Relaxed structures from a DFT study of N on C's site at the Si core of the Frank partial of vacancy type in SiC (P63mc)

They can include metastable forms and reference structures, such as a clean host or a free molecule. Learned potentials proposed many of the starting structures, and made any amorphous part.

The defect in the dipole's cell (C359NSi360, charge +1), relaxed in r2SCAN:
720
Lattice="15.9459 -19.0004 0.0069 16.0182 19.0004 0.1043 0 0 12.3107" pbc="T T T"
Si 19.472 -8.436 0.049
C 21.251 -8.999 0.052
C 14.196 -6.485 0.05
C 19.481 -6.547 0.072
Si 15.982 -5.928 0.069
Si 21.234 -5.869 0.075
C 16.032 -4.058 0.105
C 21.255 -4.001 0.095
C 10.709 -3.705 0.068
Si 17.795 -3.438 0.111
Si 12.55 -3.335 0.104
C 8.989 2.862 0.12
Si 21.25 3.992 0.147
C 10.689 5.6 0.117
Si 7.117 5.742 0.067
C 16.012 5.928 0.124
C 21.278 5.853 0.106
Si 12.458 6.368 0.12
Si 17.772 6.57 0.116
C 7.125 7.65 0.065
C 12.468 8.247 0.098
C 17.77 8.462 0.091
Si 10.658 8.67 0.087
Si 15.993 9.072 0.092
C 10.66 10.554 0.066
C 17.877 -1.565 0.151
C 12.693 -1.51 0.187
Si 10.982 -0.871 0.236
Si 16.136 -0.935 0.162
Si 21.36 -0.914 0.151
C 16.13 0.929 0.195
Si 14.393 1.549 0.209
Si 19.543 1.552 0.222
C 14.297 3.408 0.164
C 19.496 3.422 0.157
Si 10.735 3.741 0.155
Si 16.035 4.054 0.154
C 11.045 0.917 0.295
C 21.283 0.916 0.301
Si 9.224 1.022 0.399
Si 6.355 0.233 1.222
C 4.488 -0.356 1.344
C 25.282 0.456 1.326
C 7.997 -3.314 1.406
C 2.623 -2.9 1.443
Si 4.456 -2.304 1.417
Si 0.787 0.331 1.419
C 16.778 -16.75 1.467
C 18.616 -14.199 1.519
C 13.233 -14.028 1.499
Si 15.033 -13.479 1.513
Si 20.406 -13.519 1.548
C 15.041 -11.565 1.542
C 9.73 -11.092 1.518
Si 13.286 -10.815 1.536
C 7.944 -8.382 1.501
Si 11.513 -8.142 1.538
C 6.163 -5.671 1.476
Si 7.969 -5.22 1.462
Si 24.234 -1.105 1.536
C 30.863 -0.303 1.526
Si 27.193 0.586 1.471
C 6.347 2.284 1.479
Si 2.665 2.88 1.468
C 20.4 -11.59 1.574
Si 18.607 -10.995 1.562
C 18.597 -9.096 1.581
C 13.265 -8.926 1.555
C 23.922 -8.754 1.602
Si 16.829 -8.455 1.577
Si 22.115 -8.311 1.596
C 16.845 -6.566 1.604
C 22.116 -6.441 1.611
C 11.519 -6.261 1.556
Si 18.61 -5.937 1.614
Si 13.34 -5.829 1.592
Si 23.86 -5.72 1.603
C 18.648 -4.064 1.643
C 13.399 -3.981 1.639
C 23.844 -3.898 1.597
Si 20.397 -3.406 1.642
Si 9.817 -3.009 1.61
Si 25.489 -2.987 1.604
C 29.113 -2.954 1.578
C 27.368 2.54 1.56
Si 29.191 3.047 1.578
Si 8.039 3.305 1.633
Si 23.877 3.807 1.577
C 8.028 5.215 1.619
C 23.933 5.651 1.588
Si 25.753 6.014 1.601
Si 9.776 6.09 1.647
Si 20.416 6.51 1.643
C 9.795 7.975 1.629
Si 7.98 8.367 1.607
C 15.124 8.419 1.635
C 20.418 8.393 1.621
Si 23.993 8.73 1.608
Si 13.329 8.93 1.633
Si 18.656 9.077 1.626
C 13.318 10.833 1.61
C 18.641 10.977 1.607
Si 11.508 11.279 1.605
Si 22.201 11.419 1.602
Si 16.858 11.63 1.605
C 11.491 13.199 1.591
C 16.838 13.555 1.583
Si 13.219 14.039 1.589
Si 18.638 14.174 1.576
Si 14.976 16.755 1.55
Si 15.184 -3.417 1.65
C 15.281 -1.553 1.699
C 20.496 -1.545 1.683
Si 13.552 -0.916 1.725
Si 18.734 -0.938 1.694
Si 16.963 1.561 1.733
C 11.681 3.319 1.706
C 16.9 3.438 1.697
C 22.097 3.359 1.69
Si 13.412 3.986 1.698
Si 18.644 4.055 1.691
C 13.373 5.838 1.664
C 18.643 5.931 1.659
Si 15.127 6.532 1.659
C 9.95 -1.179 1.805
C 13.572 0.926 1.758
C 18.703 0.927 1.752
Si 11.831 1.504 1.809
Si 22.172 1.515 1.876
C 8.764 -0.068 2.046
C 7.28 -0.557 2.611
Si 24.491 1.275 2.824
Si 7.179 -2.507 2.9
Si 3.564 0.308 2.915
C 14.039 -16.685 3.002
Si 15.874 -16.091 3.014
C 15.912 -14.169 3.046
Si 12.382 -13.288 3.045
Si 8.846 -7.844 3.04
C 8.831 -5.945 3.018
Si 5.311 -4.944 3.007
C 5.342 -3 2.967
C 1.707 -0.323 2.95
C 28.059 -0.263 3.005
C 3.583 2.238 2.998
Si 5.404 2.908 3.026
Si 17.713 -13.553 3.062
C 17.716 -11.636 3.093
C 12.383 -11.378 3.07
Si 15.942 -10.965 3.087
Si 21.263 -10.888 3.122
Si 10.636 -10.562 3.06
C 15.935 -9.071 3.109
C 21.251 -8.999 3.13
C 10.599 -8.672 3.071
Si 14.178 -8.362 3.101
Si 19.472 -8.436 3.127
Si 24.796 -8.05 3.142
C 14.196 -6.485 3.128
C 19.481 -6.547 3.15
C 24.798 -6.176 3.139
Si 15.982 -5.928 3.146
Si 10.661 -5.568 3.095
Si 26.516 -5.282 3.139
C 10.709 -3.705 3.145
Si 22.991 -3.32 3.137
C 26.492 -3.346 3.129
Si 28.145 -2.338 3.104
C 23.163 -1.423 3.108
Si 29.958 0.366 3.073
C 24.7 3.093 3.091
Si 26.542 3.339 3.114
C 5.381 4.87 3.079
C 26.601 5.255 3.135
Si 7.117 5.743 3.145
Si 23.074 6.335 3.139
C 7.125 7.65 3.143
C 23.077 8.208 3.145
C 10.661 10.555 3.145
C 21.303 10.85 3.143
C 15.974 10.979 3.148
Si 14.175 11.539 3.147
Si 19.538 11.588 3.142
C 14.147 13.485 3.129
C 19.525 13.509 3.119
Si 15.928 14.186 3.118
C 15.895 16.12 3.093
Si 17.725 16.753 3.083
Si 21.234 -5.869 3.153
C 16.033 -4.058 3.183
C 21.255 -4.001 3.172
Si 17.796 -3.438 3.188
Si 12.55 -3.335 3.182
C 17.878 -1.565 3.228
Si 16.136 -0.936 3.239
Si 21.363 -0.915 3.228
C 8.989 2.862 3.198
C 14.297 3.408 3.241
C 19.497 3.421 3.234
Si 10.735 3.741 3.233
Si 21.251 3.992 3.225
Si 16.035 4.054 3.232
C 10.689 5.6 3.195
C 16.012 5.928 3.202
C 21.277 5.852 3.184
Si 12.458 6.368 3.198
Si 17.772 6.57 3.194
C 12.467 8.248 3.176
C 17.769 8.463 3.169
Si 10.658 8.672 3.166
Si 21.321 8.96 3.156
Si 15.992 9.073 3.17
C 12.693 -1.51 3.265
Si 10.982 -0.871 3.314
C 16.131 0.929 3.272
Si 14.393 1.549 3.286
Si 19.546 1.551 3.3
C 11.045 0.917 3.373
C 21.288 0.916 3.379
Si 9.224 1.022 3.477
Si 6.354 0.233 4.3
C 4.487 -0.355 4.421
C 25.259 0.46 4.419
C 16.779 -16.75 4.545
Si 7.969 -5.22 4.539
C 7.996 -3.314 4.484
C 2.622 -2.899 4.521
Si 4.454 -2.303 4.495
Si 0.785 0.329 4.501
Si 27.18 0.541 4.549
Si 2.664 2.88 4.546
C 18.616 -14.2 4.597
C 13.232 -14.033 4.577
Si 15.031 -13.483 4.59
Si 20.406 -13.519 4.625
C 15.041 -11.567 4.62
C 9.73 -11.093 4.595
Si 18.607 -10.996 4.639
Si 13.286 -10.816 4.614
C 13.265 -8.926 4.632
C 7.944 -8.382 4.578
Si 11.513 -8.142 4.616
C 11.519 -6.261 4.634
C 6.162 -5.67 4.554
C 29.104 -2.931 4.641
Si 24.231 -1.106 4.617
C 30.885 -0.302 4.611
C 6.347 2.284 4.556
C 27.365 2.525 4.636
Si 14.967 16.758 4.632
C 20.4 -11.59 4.652
C 18.597 -9.096 4.659
C 23.923 -8.752 4.679
Si 16.829 -8.455 4.655
Si 22.116 -8.31 4.674
C 16.845 -6.566 4.682
C 22.117 -6.44 4.688
Si 18.61 -5.937 4.692
Si 13.34 -5.829 4.669
Si 23.863 -5.717 4.68
C 18.649 -4.064 4.721
C 13.399 -3.981 4.716
C 23.845 -3.894 4.676
Si 15.184 -3.417 4.728
Si 20.397 -3.406 4.72
Si 9.816 -3.009 4.688
Si 25.495 -2.982 4.673
Si 29.187 3.034 4.652
Si 8.038 3.305 4.71
Si 23.878 3.804 4.654
C 8.028 5.215 4.696
C 23.934 5.649 4.665
C 13.373 5.838 4.742
C 18.643 5.932 4.736
Si 25.753 6.011 4.679
Si 9.776 6.091 4.725
Si 15.126 6.533 4.737
Si 20.415 6.51 4.721
C 9.795 7.976 4.707
Si 7.98 8.368 4.684
C 15.123 8.42 4.713
C 20.418 8.393 4.699
Si 23.993 8.729 4.686
Si 13.329 8.933 4.71
Si 18.655 9.078 4.703
C 13.318 10.836 4.687
C 18.64 10.978 4.684
Si 11.509 11.289 4.681
Si 22.201 11.419 4.68
Si 16.857 11.632 4.682
C 11.494 13.208 4.668
C 16.837 13.558 4.661
Si 13.212 14.083 4.661
Si 18.637 14.176 4.654
C 15.281 -1.553 4.776
C 20.497 -1.544 4.76
Si 13.553 -0.916 4.802
Si 18.735 -0.938 4.771
C 13.572 0.926 4.835
C 18.703 0.927 4.828
Si 16.963 1.561 4.81
C 11.682 3.319 4.784
C 16.9 3.438 4.774
C 22.095 3.36 4.768
Si 13.413 3.986 4.775
Si 18.644 4.055 4.769
C 9.95 -1.179 4.882
Si 11.831 1.504 4.886
Si 22.169 1.516 4.961
C 8.764 -0.068 5.124
C 7.279 -0.557 5.689
Si 24.476 1.278 5.906
C 5.341 -3 6.045
Si 7.179 -2.507 5.978
C 1.711 -0.322 6.03
Si 3.563 0.308 5.994
C 14.038 -16.688 6.081
Si 15.873 -16.093 6.09
C 15.912 -14.17 6.124
Si 17.712 -13.554 6.139
Si 12.381 -13.29 6.121
C 12.383 -11.379 6.148
Si 10.637 -10.562 6.137
C 10.599 -8.673 6.148
Si 8.846 -7.844 6.117
C 8.831 -5.945 6.096
Si 5.311 -4.944 6.085
C 28.056 -0.267 6.117
Si 29.957 0.362 6.149
C 3.583 2.238 6.076
Si 5.404 2.908 6.104
C 17.716 -11.636 6.171
Si 15.942 -10.966 6.164
Si 21.263 -10.888 6.199
C 15.935 -9.072 6.186
C 21.251 -8.999 6.207
Si 14.178 -8.362 6.178
Si 19.472 -8.435 6.204
Si 24.796 -8.047 6.219
C 14.196 -6.486 6.206
C 19.481 -6.547 6.228
C 24.799 -6.174 6.217
Si 15.982 -5.928 6.224
Si 21.234 -5.868 6.23
Si 10.661 -5.568 6.173
Si 26.518 -5.276 6.213
C 10.709 -3.705 6.223
Si 22.99 -3.319 6.214
C 26.494 -3.343 6.207
Si 28.152 -2.334 6.179
C 23.159 -1.422 6.188
C 24.7 3.095 6.171
Si 26.542 3.332 6.187
C 5.381 4.87 6.157
C 26.602 5.251 6.212
Si 7.117 5.743 6.222
Si 23.074 6.333 6.216
C 7.125 7.651 6.22
C 23.077 8.207 6.223
C 17.768 8.464 6.246
Si 10.658 8.674 6.243
Si 21.321 8.959 6.233
Si 15.991 9.076 6.247
C 10.661 10.557 6.221
C 21.303 10.85 6.221
C 15.973 10.982 6.225
Si 14.173 11.548 6.221
Si 19.537 11.588 6.219
C 14.143 13.495 6.202
C 19.525 13.51 6.197
Si 15.925 14.189 6.196
C 15.895 16.12 6.174
Si 17.724 16.754 6.162
C 16.033 -4.058 6.261
C 21.255 -4.001 6.25
Si 17.796 -3.438 6.266
Si 12.55 -3.335 6.259
C 17.878 -1.565 6.306
C 12.693 -1.51 6.343
Si 16.136 -0.935 6.317
Si 21.361 -0.915 6.306
C 16.131 0.929 6.349
C 8.989 2.862 6.275
C 14.297 3.408 6.319
C 19.496 3.422 6.312
Si 10.735 3.741 6.31
Si 21.25 3.992 6.302
Si 16.035 4.055 6.309
C 10.689 5.6 6.272
C 16.012 5.928 6.279
C 21.277 5.853 6.262
Si 12.458 6.369 6.275
Si 17.771 6.571 6.271
C 12.467 8.248 6.253
Si 10.982 -0.871 6.392
Si 14.393 1.549 6.364
Si 19.542 1.551 6.378
C 11.045 0.917 6.45
C 21.281 0.915 6.46
Si 9.224 1.022 6.554
Si 6.354 0.233 7.378
C 4.487 -0.355 7.5
C 25.257 0.462 7.502
C 16.779 -16.75 7.623
C 6.162 -5.67 7.631
Si 7.969 -5.22 7.617
C 7.996 -3.314 7.561
C 2.621 -2.898 7.599
Si 4.454 -2.303 7.573
Si 0.785 0.329 7.579
Si 27.177 0.542 7.636
C 6.347 2.285 7.634
Si 2.664 2.88 7.623
C 18.616 -14.2 7.674
C 13.232 -14.033 7.654
Si 15.031 -13.483 7.667
Si 20.406 -13.519 7.703
C 15.041 -11.567 7.697
C 20.4 -11.589 7.729
C 9.73 -11.093 7.672
Si 18.607 -10.996 7.717
Si 13.286 -10.816 7.69
C 18.597 -9.096 7.736
C 13.265 -8.926 7.71
Si 16.829 -8.455 7.732
C 7.944 -8.382 7.656
Si 11.513 -8.142 7.693
C 11.519 -6.261 7.712
Si 13.34 -5.829 7.747
Si 25.495 -2.981 7.746
C 29.103 -2.929 7.727
Si 24.23 -1.105 7.695
C 30.885 -0.302 7.693
C 27.365 2.526 7.717
Si 29.187 3.035 7.727
Si 23.878 3.804 7.732
C 23.933 5.649 7.743
C 11.494 13.208 7.745
C 16.837 13.558 7.739
Si 13.211 14.084 7.735
Si 18.637 14.176 7.731
Si 14.967 16.759 7.71
C 23.923 -8.752 7.756
Si 22.116 -8.31 7.751
C 16.845 -6.566 7.759
C 22.117 -6.44 7.766
Si 18.61 -5.937 7.77
Si 23.863 -5.716 7.756
C 18.649 -4.064 7.799
C 13.399 -3.981 7.794
C 23.845 -3.893 7.755
Si 15.184 -3.417 7.805
Si 20.397 -3.406 7.798
Si 9.816 -3.009 7.765
C 20.496 -1.545 7.84
Si 18.734 -0.938 7.85
Si 8.039 3.305 7.788
C 22.095 3.36 7.846
Si 18.643 4.056 7.846
C 8.028 5.215 7.774
C 13.373 5.838 7.819
C 18.642 5.932 7.814
Si 25.753 6.011 7.754
Si 9.776 6.091 7.802
Si 15.126 6.533 7.814
Si 20.415 6.511 7.798
C 9.795 7.976 7.784
Si 7.98 8.368 7.761
C 15.123 8.42 7.79
C 20.418 8.393 7.777
Si 23.993 8.729 7.763
Si 13.329 8.934 7.787
Si 18.655 9.078 7.781
C 13.318 10.836 7.763
C 18.64 10.978 7.762
Si 11.509 11.289 7.757
Si 22.201 11.419 7.757
Si 16.857 11.632 7.759
C 15.281 -1.553 7.854
Si 13.553 -0.916 7.88
C 13.572 0.926 7.913
C 18.7 0.927 7.907
Si 16.962 1.561 7.888
C 11.682 3.319 7.861
C 16.899 3.438 7.852
Si 13.413 3.986 7.853
C 9.95 -1.179 7.96
Si 11.831 1.504 7.964
Si 22.166 1.516 8.038
C 8.764 -0.068 8.202
C 7.28 -0.557 8.767
Si 24.481 1.278 8.99
C 5.342 -3 9.122
Si 7.179 -2.507 9.055
C 1.706 -0.322 9.111
Si 3.563 0.308 9.073
C 14.039 -16.685 9.159
Si 15.874 -16.091 9.166
C 15.912 -14.169 9.201
Si 17.713 -13.553 9.216
Si 12.382 -13.287 9.196
C 17.716 -11.636 9.248
C 12.383 -11.378 9.225
Si 15.942 -10.965 9.241
Si 10.636 -10.561 9.214
C 10.599 -8.672 9.226
Si 8.846 -7.844 9.195
C 8.831 -5.945 9.174
Si 5.311 -4.944 9.162
C 28.059 -0.263 9.229
Si 29.958 0.366 9.226
C 3.583 2.238 9.154
Si 5.404 2.908 9.181
C 5.381 4.87 9.235
Si 17.725 16.753 9.24
Si 21.263 -10.888 9.277
C 15.935 -9.071 9.264
C 21.251 -8.999 9.285
Si 14.178 -8.362 9.256
Si 19.472 -8.435 9.282
Si 24.796 -8.049 9.296
C 14.196 -6.485 9.283
C 19.481 -6.547 9.305
C 24.798 -6.176 9.294
Si 15.982 -5.928 9.302
Si 21.234 -5.868 9.308
Si 10.661 -5.568 9.25
Si 26.516 -5.281 9.287
C 16.032 -4.058 9.338
C 21.255 -4.001 9.329
C 10.709 -3.705 9.3
Si 17.796 -3.438 9.344
Si 12.55 -3.335 9.337
Si 22.991 -3.318 9.292
C 26.492 -3.346 9.284
Si 28.143 -2.336 9.255
C 23.163 -1.418 9.27
C 24.7 3.095 9.251
Si 26.54 3.341 9.26
C 26.601 5.256 9.289
C 10.689 5.6 9.35
Si 7.117 5.742 9.299
C 21.277 5.853 9.339
Si 23.074 6.335 9.294
Si 17.772 6.57 9.349
C 7.125 7.65 9.298
C 12.467 8.248 9.33
C 23.077 8.208 9.3
C 17.769 8.463 9.324
Si 10.658 8.672 9.32
Si 21.321 8.96 9.311
Si 15.992 9.074 9.324
C 10.661 10.555 9.297
C 21.303 10.85 9.299
C 15.974 10.979 9.302
Si 14.175 11.539 9.296
Si 19.537 11.588 9.296
C 14.146 13.487 9.274
C 19.525 13.509 9.275
Si 15.928 14.187 9.274
C 15.894 16.121 9.255
C 17.877 -1.565 9.384
C 12.694 -1.51 9.42
Si 16.136 -0.935 9.395
Si 21.361 -0.914 9.385
C 16.13 0.929 9.427
Si 14.393 1.549 9.442
C 8.989 2.862 9.353
C 14.297 3.408 9.397
C 19.496 3.422 9.39
Si 10.735 3.741 9.388
Si 21.249 3.993 9.38
Si 16.035 4.054 9.387
C 16.012 5.928 9.357
Si 12.458 6.368 9.353
Si 10.982 -0.871 9.469
C 11.045 0.917 9.528
C 21.278 0.915 9.536
Si 19.54 1.551 9.455
Si 9.224 1.023 9.632
Si 6.355 0.233 10.455
C 7.997 -3.314 10.639
C 4.488 -0.356 10.577
C 25.281 0.46 10.596
C 16.778 -16.749 10.701
C 13.233 -14.027 10.732
Si 15.033 -13.479 10.744
C 7.944 -8.382 10.734
C 6.163 -5.671 10.709
Si 7.969 -5.22 10.694
C 2.623 -2.9 10.676
Si 4.456 -2.304 10.65
Si 0.786 0.331 10.661
Si 27.192 0.593 10.712
C 6.347 2.284 10.712
Si 2.665 2.881 10.701
C 18.616 -14.199 10.752
Si 20.406 -13.519 10.78
C 15.042 -11.565 10.775
C 20.4 -11.59 10.807
C 9.73 -11.092 10.75
Si 18.607 -10.995 10.794
Si 13.286 -10.815 10.768
C 18.597 -9.096 10.814
C 13.265 -8.926 10.787
C 23.922 -8.754 10.833
Si 16.829 -8.455 10.81
Si 22.115 -8.311 10.829
Si 11.513 -8.142 10.771
C 16.844 -6.566 10.837
C 22.116 -6.441 10.844
C 11.519 -6.261 10.789
Si 18.61 -5.937 10.847
Si 13.34 -5.829 10.825
Si 23.86 -5.72 10.832
C 23.845 -3.897 10.833
Si 9.817 -3.009 10.843
Si 25.489 -2.987 10.816
C 29.11 -2.947 10.794
Si 24.235 -1.103 10.777
C 30.861 -0.302 10.78
C 27.368 2.543 10.793
Si 29.192 3.048 10.802
Si 23.877 3.807 10.809
C 23.933 5.652 10.821
Si 25.752 6.014 10.832
Si 7.98 8.367 10.839
Si 23.993 8.73 10.841
C 13.318 10.833 10.84
C 18.641 10.977 10.839
Si 11.508 11.279 10.833
Si 22.201 11.419 10.835
Si 16.858 11.63 10.837
C 11.491 13.199 10.822
C 16.838 13.555 10.816
Si 13.218 14.041 10.809
Si 18.638 14.174 10.809
Si 14.975 16.756 10.792
C 18.648 -4.064 10.876
C 13.399 -3.981 10.872
Si 15.184 -3.417 10.883
Si 20.396 -3.406 10.876
C 15.281 -1.553 10.931
C 20.495 -1.545 10.917
Si 18.734 -0.938 10.927
Si 8.039 3.305 10.866
C 11.681 3.319 10.939
C 16.899 3.438 10.929
C 22.095 3.361 10.922
Si 13.412 3.986 10.93
Si 18.643 4.056 10.924
C 8.028 5.215 10.851
C 13.373 5.838 10.897
C 18.643 5.931 10.891
Si 9.776 6.09 10.88
Si 15.127 6.532 10.892
Si 20.415 6.51 10.876
C 9.795 7.975 10.862
C 15.124 8.419 10.868
C 20.418 8.393 10.854
Si 13.329 8.931 10.864
Si 18.656 9.077 10.858
C 9.95 -1.179 11.038
Si 13.553 -0.916 10.958
C 13.572 0.926 10.991
C 18.701 0.927 10.985
Si 11.831 1.504 11.042
Si 16.962 1.561 10.966
Si 22.167 1.517 11.109
C 8.764 -0.068 11.279
C 7.28 -0.557 11.844
Si 7.18 -2.507 12.133
Si 3.566 0.308 12.149
Si 24.478 1.284 12.063
C 14.04 -16.673 12.236
Si 15.879 -16.085 12.245
Si 5.312 -4.945 12.24
C 5.343 -3.001 12.2
C 1.71 -0.323 12.186
C 3.583 2.238 12.231
C 15.913 -14.166 12.279
Si 17.714 -13.552 12.294
Si 12.382 -13.285 12.276
C 17.716 -11.635 12.326
C 12.383 -11.377 12.303
Si 15.943 -10.965 12.32
Si 10.636 -10.561 12.293
C 15.935 -9.071 12.342
C 10.599 -8.672 12.303
Si 14.178 -8.362 12.334
Si 8.846 -7.843 12.273
C 8.831 -5.945 12.251
Si 10.661 -5.568 12.328
Si 28.174 -2.58 12.341
C 23.162 -1.42 12.344
N 28.077 -0.062 12.269
Si 29.965 0.405 12.305
Si 5.404 2.908 12.259
C 24.699 3.099 12.327
Si 26.539 3.347 12.343
C 5.381 4.87 12.312
C 15.898 16.116 12.329
Si 17.729 16.752 12.317
Si 21.263 -10.888 12.355
Si 24.793 -8.056 12.374
C 24.793 -6.182 12.372
Si 26.509 -5.315 12.369
C 26.482 -3.366 12.362
Si 22.99 -3.32 12.37
C 26.602 5.258 12.367
Si 23.074 6.335 12.372
C 23.077 8.209 12.378
Si 21.321 8.96 12.389
C 21.303 10.85 12.376
C 15.975 10.977 12.38
Si 14.176 11.534 12.376
Si 19.538 11.588 12.374
C 14.146 13.48 12.357
C 19.526 13.509 12.352
Si 15.93 14.182 12.351
